Cd2SrF6 [C2/m] was studied in PBEsol+D3(BJ), where its calculated smallest direct gap equals 3.990 eV. Zr2I4BrCl [Pm] was studied in rev-vdW-DF2, where its volume equals 35 Å³/atom. Within rev-vdW-DF2, SnCoCu2 [F-43m] (on the lattice of Au2CoSn) is found to have a density of states within about 0.2 eV of the Fermi level of 0.970 states/eV per atom, a mean Fermi velocity of 3.118 10⁵ m/s, a spin polarisation near the Fermi level of -56.26 % and a largest spin moment on one atom of 1.264 μB. Within r2SCAN meta-GGA, Pd2LaCaSi4 [Amm2] is found to have an elastic Debye temperature of 359.6 K. Within WC, ZnBaGe2O6 [R-3] is found to have a lowest optical phonon at the zone centre (negative if imaginary) of 64.16 cm⁻¹. GeBi2Se4 [R-3m] (-1.6% biaxial strain in the (0001) plane) was studied in OFR2, where its density of states within about 0.2 eV of the Fermi level equals 0.455 states/eV per atom. Within evGW@r2SCAN, C18Br6 [Fdd2] is found to have a calculated smallest direct gap of 3.138 eV. NiPtCoSi6 [P3m1] was studied in OFR2, where its calculated band gap equals 0.0 eV.